DFT results

r2SCAN on HSE06 geometries predicts that a substitutional Te impurity at the O site in bixbyite In2O3 (Ia-3) (charge +1, spin 1/2, about C1 symmetry, nucleus: O with 3 In at 2.18 to 2.22 Å and 1 Te at 2.25 Å, 2.25 Å from the atom with the most spin) (remark: this charge is never the stable one; in a test radical the isotropic part was over 25% off the all-electron value) has a ¹⁷O hyperfine coupling (A_xx + A_yy + A_zz)/3 of -156 MHz and a ¹⁷O anisotropic HFCC A_aniso (A∥ = A_iso + 2A_aniso) of -39.3 MHz.
r2SCAN meta-GGA predicts that a W–N defect pair (W_{Hf}–N_{O}) in ordered Hf0.5Zr0.5O2 (Pc) (polar orthorhombic phase, Hf and Zr in alternate (001) planes, charge +3, at a 3-fold site of O, C1 symmetry, local vibrational mode: the highest of 2, mainly a stretch of W-N) (remark: the structure may be metastable in r2SCAN) has a proportion of the vibrational mode's kinetic energy localised on the nitrogen of the defect of 0.81, a mode kinetic energy fraction on O at 1.46 Å from the defect's N of 0.07 and a fraction of the mode's kinetic energy on a W atom 1.86 Å from the defect's N atom of 0.03.
harmonic transition-state theory on optB88-vdW//rev-vdW-DF2 predicts that N₂H₄* → NH₂NH* + H* on Mo(110) precovered with 12.5 CO/nm² (periodic surface cell of 1.12 square nanometres) (remark: the same calculation in rev-vdW-DF2 missed its lab check on clean surfaces' barriers; any barrier to entering the layer is left out) has a log10 of the reactive sticking probability at 300 °C, assuming no blocking by the layer of -3.9.
r2SCAN-D4/SMD//B3LYP-D4 gives the oxidation of the Ge–Si bond in SiGe (modeled by the cluster Ge(OH)3-SiH3) by H2O2 combined with HF in aqueous solution (3 additional explicit water molecules, 1 M preassociated etchant, stepwise oxidation) (remark: this method missed its lab check; ωB97M-V's barriers for Ge and SiGe are far above those from measured etch rates) a Gibbs free energy barrier at 25 °C (largest rise from the reactants or any preceding minimum) of 35.6 kJ mol⁻¹ and a log10(k_Eyring/s⁻¹) per bond at 25 °C with 1 mol/L pre-associated etchant of 6.6.